DFT results

When CsSnBrI2 perovskite (space group P4/mmm) is calculated with DFT (PBEsol), the shear modulus (VRH average) is 8.68 GPa, the Hill Young's modulus EH is 22.55 GPa, the elastic constant C11 is 45.59 GPa, the elastic constant C12 is 4.46 GPa, the elastic constant C13 is 5.24 GPa and the elastic constant C33 is 47.37 GPa.
When Sc2TaNbRu4 (space group P4/nmm) (2 + 2 superlattice) is calculated with SevenNet-l3i5 (machine-learned potential), the shear modulus (VRH average) is 50.43 GPa, the Hill Young's modulus EH is 139.4 GPa, the Hill-averaged Poisson ratio is 0.382, the longitudinal sound speed in the polycrystalline material is 5.179 km s⁻¹, the shear sound speed (polycrystalline) is 2.264 km s⁻¹ and the Debye temperature from elastic wave velocities is 300.8 K.
We ran MACE-MPA-0 (machine-learned potential) on ScInGa₂O₆ (space group P-6m2, No. 187) (periodic 2/2 multilayer) and found that its shear modulus (VRH average) is 75.06 GPa, its Hill Young's modulus EH is 195.7 GPa, its Hill-averaged Poisson ratio is 0.303, its longitudinal sound speed in the polycrystalline material is 6.880 km s⁻¹, its shear sound speed (polycrystalline) is 3.655 km s⁻¹ and its Debye temperature from elastic wave velocities is 536.0 K.
We ran DFT-LDA on Al₂SbAs (space group P-4m2, No. 115) (periodic 3/3 multilayer) and found that its shear modulus (VRH average) is 36.53 GPa and its Hill Young's modulus EH is 92.14 GPa.
When Mg₃Sn₃S₄Se₂ (space group P2/m, No. 10) (periodic 1/1 multilayer) is calculated with MACE-MPA-0 (machine-learned potential), the shear modulus (VRH average) is 20.92 GPa, the Hill Young's modulus EH is 54.00 GPa, the Hill-averaged Poisson ratio is 0.290, the longitudinal sound speed in the polycrystalline material is 4.088 km s⁻¹, the shear sound speed (polycrystalline) is 2.222 km s⁻¹ and the Debye temperature from elastic wave velocities is 258.2 K.
We ran PET-OMat-S (machine-learned potential) on Al4P2AsSb (space group I-4) and found that its shear modulus (VRH average) is 38.63 GPa, its Hill Young's modulus EH is 97.58 GPa, its elastic constant C11 is 104.1 GPa, its elastic constant C12 is 50.23 GPa, its elastic constant C13 is 51.71 GPa and its elastic constant C33 is 102.2 GPa.
When zinc-blende GaAs (space group F-43m) is calculated with DFT (PBE), the shear modulus (VRH average) is 40.72 GPa, the Hill Young's modulus EH is 99.91 GPa, the elastic constant C11 is 99.49 GPa, the elastic constant C12 is 41.70 GPa, the elastic constant C44 is 51.24 GPa and the Hill-averaged Poisson ratio is 0.227. Experiment gives GaAs (F-43m) a shear modulus of 48.7 GPa, a Young's modulus of 119 GPa (single crystal), a C11 of 118.77 GPa (zincblende, single crystal, 298 K, adiabatic), a C12 of 53.8 GPa (zinc blende, 300 K), a C44 of 59.6 GPa (cubic, 298 K) and a Poisson's ratio of 0.24.
When CuGaSeS (space group P-4, No. 81) (periodic 2/2 multilayer) is calculated with PET-OMAD-S (machine-learned potential), the shear modulus (VRH average) is 31.20 GPa, the Hill Young's modulus EH is 82.13 GPa, the Hill-averaged Poisson ratio is 0.316, the longitudinal sound speed in the polycrystalline material is 4.761 km s⁻¹, the shear sound speed (polycrystalline) is 2.468 km s⁻¹ and the Debye temperature from elastic wave velocities is 304.0 K.
When Al2AsBi (space group P-4m2) is calculated with MACE-MPA-0 (machine-learned potential), the shear modulus (VRH average) is 20.43 GPa, the Hill Young's modulus EH is 54.08 GPa, the elastic constant C11 is 76.13 GPa, the elastic constant C12 is 28.73 GPa, the elastic constant C13 is 43.47 GPa and the elastic constant C33 is 80.36 GPa.
When Hf₂MoWN₄ (space group P-6m2, No. 187) (periodic 1/1 multilayer) is calculated with PET-MAD-S 1.6 (machine-learned potential), the shear modulus (VRH average) is 162.5 GPa, the Hill Young's modulus EH is 403.1 GPa, the elastic constant C11 is 482.6 GPa, the elastic constant C12 is 199.1 GPa, the elastic constant C13 is 109.6 GPa and the elastic constant C33 is 527.5 GPa.
We ran MACE-MPA-0 (machine-learned potential) on Fe₂Pt₄CuNi (space group P4/mmm, No. 123) (periodic 1/1 multilayer) (remark: not the ground state) and found that its shear modulus (VRH average) is 83.20 GPa, its Hill Young's modulus EH is 221.0 GPa, its elastic constant C11 is 355.1 GPa, its elastic constant C12 is 126.0 GPa, its elastic constant C13 is 180.7 GPa and its elastic constant C33 is 254.1 GPa.
We ran PET-OMat-S (machine-learned potential) on Ti₂FeNiSn₂ (space group P-4m2, No. 115) (periodic 1/1 multilayer) and found that its shear modulus (VRH average) is 38.27 GPa, its Hill Young's modulus EH is 103.1 GPa, its Hill-averaged Poisson ratio is 0.347, its longitudinal sound speed in the polycrystalline material is 4.849 km s⁻¹, its shear sound speed (polycrystalline) is 2.345 km s⁻¹ and its Debye temperature from elastic wave velocities is 300.5 K.
We ran PET-MAD-S 1.6 (machine-learned potential) on Mo6IrPt (space group P-4m2) (2 + 2 superlattice) and found that its shear modulus (VRH average) is 77.66 GPa, its Hill Young's modulus EH is 207.8 GPa, its Hill-averaged Poisson ratio is 0.338, its longitudinal sound speed in the polycrystalline material is 4.945 km s⁻¹, its shear sound speed (polycrystalline) is 2.446 km s⁻¹ and its Debye temperature from elastic wave velocities is 328.6 K.
When BaPbHfSnO₆ (space group P4/mmm, No. 123) (periodic 2/2 multilayer) is calculated with SevenNet-0 (machine-learned potential), the shear modulus (VRH average) is 82.08 GPa, the Hill Young's modulus EH is 208.8 GPa, the elastic constant C11 is 279.8 GPa, the elastic constant C12 is 89.37 GPa, the elastic constant C13 is 88.08 GPa and the elastic constant C33 is 284.3 GPa.
When CsRbSn2Br6 (space group P4/mmm) (1 + 1 superlattice) is calculated with PET-OMAD-S (machine-learned potential), the shear modulus (VRH average) is 8.95 GPa, the Hill Young's modulus EH is 23.51 GPa, the Hill-averaged Poisson ratio is 0.314, the longitudinal sound speed in the polycrystalline material is 2.842 km s⁻¹, the shear sound speed (polycrystalline) is 1.480 km s⁻¹ and the Debye temperature from elastic wave velocities is 146.6 K.
When Hg₂Zn₂Se₂TeS (space group P3m1, No. 156) (periodic 1/1 multilayer) is calculated with DFT (PBEsol), the shear modulus (VRH average) is 18.06 GPa, the Hill Young's modulus EH is 48.76 GPa, the elastic constant C11 is 75.36 GPa, the elastic constant C12 is 42.54 GPa, the elastic constant C13 is 37.78 GPa and the elastic constant C33 is 102.2 GPa.
When KLaHf₂O₆ (space group Pmm2, No. 25) is calculated with SevenNet-0+D3(BJ) (machine-learned potential), the shear modulus (VRH average) is 81.78 GPa, the Hill Young's modulus EH is 208.1 GPa, the maximum phonon frequency at Γ (simulation cell) is 766.8 cm⁻¹, the Hill-averaged Poisson ratio is 0.272, the longitudinal sound speed in the polycrystalline material is 5.877 km s⁻¹ and the shear sound speed (polycrystalline) is 3.289 km s⁻¹.
When HfZr₂MoC₂N₂ (space group Pm, No. 6) (periodic 2/2 multilayer) is calculated with MACE-MPA-0 (machine-learned potential), the shear modulus (VRH average) is 109.2 GPa, the Hill Young's modulus EH is 284.1 GPa, the Hill-averaged Poisson ratio is 0.300, the longitudinal sound speed in the polycrystalline material is 6.686 km s⁻¹, the shear sound speed (polycrystalline) is 3.571 km s⁻¹ and the Debye temperature from elastic wave velocities is 514.0 K.
We ran MACE-MPA-0+D3(BJ) (machine-learned potential) on Sr₆SnGeO₂ (space group Pmma, No. 51) (periodic 2/2 multilayer) and found that its shear modulus (VRH average) is 40.52 GPa, its Hill Young's modulus EH is 96.01 GPa, its Hill-averaged Poisson ratio is 0.185, its longitudinal sound speed in the polycrystalline material is 4.650 km s⁻¹, its shear sound speed (polycrystalline) is 2.892 km s⁻¹ and its Debye temperature from elastic wave velocities is 321.7 K.
When Ti₂CoRuPt₂Cu₂ (space group Pmmm, No. 47) (periodic 1/1 multilayer) is calculated with SevenNet-l3i5 (machine-learned potential), the shear modulus (VRH average) is 53.04 GPa, the Hill Young's modulus EH is 145.9 GPa, the Hill-averaged Poisson ratio is 0.376, the longitudinal sound speed in the polycrystalline material is 4.788 km s⁻¹, the shear sound speed (polycrystalline) is 2.137 km s⁻¹ and the Debye temperature from elastic wave velocities is 299.1 K.
When AlInGa₂Sb₄ (space group Pm, No. 6) (periodic 1/1 multilayer) is calculated with PET-OMat-S (machine-learned potential), the shear modulus (VRH average) is 23.74 GPa and the Hill Young's modulus EH is 59.93 GPa.
When AlGaP₂ (space group P-4m2, No. 115) (periodic 1/1 multilayer) is calculated with GFN1-xTB (tight binding), the shear modulus (VRH average) is 38.17 GPa, the Hill Young's modulus EH is 96.79 GPa, the Hill-averaged Poisson ratio is 0.268, the empirical-model Hv is 5.764 GPa, the longitudinal sound speed in the polycrystalline material is 6.329 km s⁻¹ and the shear sound speed (polycrystalline) is 3.564 km s⁻¹.
When MnFeC₂O₆ (space group R-3, No. 148) (periodic 1/1 multilayer) is calculated with CHGNet 0.3.0 (machine-learned potential) (remark: not the ground state), the shear modulus (VRH average) is 21.98 GPa, the Hill Young's modulus EH is 60.27 GPa, the maximum phonon frequency at Γ (simulation cell) is 1184 cm⁻¹, the Hill-averaged Poisson ratio is 0.371, the longitudinal sound speed in the polycrystalline material is 5.417 km s⁻¹ and the shear sound speed (polycrystalline) is 2.453 km s⁻¹.
We ran GFN1-xTB (tight binding) on AlInGaP₃ (space group Pm, No. 6) (periodic 1/1 multilayer) and found that its shear modulus (VRH average) is 33.11 GPa and its Hill Young's modulus EH is 86.02 GPa.
When ZrTiCr₂N₄ (space group P4/mmm, No. 123) (periodic 1/1 multilayer) is calculated with PET-OMat-S (machine-learned potential), the shear modulus (VRH average) is 120.3 GPa, the Hill Young's modulus EH is 298.2 GPa, the elastic constant C11 is 367.3 GPa, the elastic constant C12 is 128.5 GPa, the elastic constant C13 is 83.08 GPa and the elastic constant C33 is 395.2 GPa.
We ran PET-OMat-S (machine-learned potential) on Co2Ni2SiGe3 (space group Pm) (1 + 1 superlattice) and found that its shear modulus (VRH average) is 64.26 GPa, its Hill Young's modulus EH is 169.2 GPa and its maximum phonon frequency at Γ (simulation cell) is 380.7 cm⁻¹.
When Mg₂TlInH₆ (space group P4/mmm, No. 123) (periodic 1/1 multilayer) is calculated with MACE-MPA-0 (machine-learned potential), the shear modulus (VRH average) is 22.23 GPa, the Hill Young's modulus EH is 56.14 GPa, the Hill-averaged Poisson ratio is 0.263, the longitudinal sound speed in the polycrystalline material is 3.752 km s⁻¹, the shear sound speed (polycrystalline) is 2.129 km s⁻¹ and the Debye temperature from elastic wave velocities is 302.4 K.
We ran DFT (PBEsol) on CaH₂ (space group Fm-3m, No. 225) (remark: doubtful) and found that its shear modulus (VRH average) is 32.47 GPa, its Hill Young's modulus EH is 78.98 GPa, its elastic constant C11 is 94.03 GPa, its elastic constant C12 is 22.55 GPa, its elastic constant C44 is 30.46 GPa and its Hill-averaged Poisson ratio is 0.216.
We ran PET-MAD-S 1.6 (machine-learned potential) on InGaSb₂ (space group P3m1, No. 156) (periodic 1/1 multilayer) and found that its shear modulus (VRH average) is 24.62 GPa, its Hill Young's modulus EH is 62.35 GPa, its maximum phonon frequency at Γ (simulation cell) is 204.2 cm⁻¹, its Hill-averaged Poisson ratio is 0.266, its empirical-model Hv is 3.718 GPa and its longitudinal sound speed in the polycrystalline material is 3.729 km s⁻¹.
When Cd₂SeSO₈ (space group Amm2, No. 38) (periodic 1/1 multilayer) is calculated with MACE-MPA-0 (machine-learned potential), the shear modulus (VRH average) is 22.52 GPa, the Hill Young's modulus EH is 58.89 GPa, the maximum phonon frequency at Γ (simulation cell) is 1088 cm⁻¹, the Hill-averaged Poisson ratio is 0.308, the longitudinal sound speed in the polycrystalline material is 4.294 km s⁻¹ and the shear sound speed (polycrystalline) is 2.264 km s⁻¹.
We ran PET-MAD-S 1.6 (machine-learned potential) on Zr₂Ta₂Si₃Ge (space group Pm, No. 6) and found that its shear modulus (VRH average) is 72.33 GPa, its Hill Young's modulus EH is 185.5 GPa, its maximum phonon frequency at Γ (simulation cell) is 428.1 cm⁻¹, its Hill-averaged Poisson ratio is 0.282, its longitudinal sound speed in the polycrystalline material is 5.324 km s⁻¹ and its shear sound speed (polycrystalline) is 2.931 km s⁻¹.
When Zn₂TeSe (space group P3m1, No. 156) is calculated with PET-MAD-S 1.6 (machine-learned potential), the shear modulus (VRH average) is 25.95 GPa, the Hill Young's modulus EH is 66.85 GPa, the elastic constant C11 is 88.07 GPa, the elastic constant C12 is 36.36 GPa, the elastic constant C13 is 29.49 GPa and the elastic constant C33 is 106.8 GPa.